DFT results

## bare Rh(111), surface Rh atom (bonded to 9 Rh, and to W of the adsorbate; 0.1 Å below the adsorbate-free surface's top heavy atom) beside intact adsorbed WCl5, coverage 1.01 per nm²
r2SCAN ΔSCF on r2SCAN+rVV10 geometries results
remark: its lab check passed, but had no case like this; includes a rearrangement of the slab; may be in another magnetic state; at best metastable, as a reacted form is lower
BE(Rh 3d5/2) relative to the Fermi edge with single-line experimental calibration: 306.92 eV
XPS chemical shift of Rh 3d5/2 from the substrate component: -0.30 eV
ΔBE_initial(Rh 3d5/2) vs. substrate peak: -0.29 eV
Rh 3d5/2 final-state shift vs. the substrate line: -0.01 eV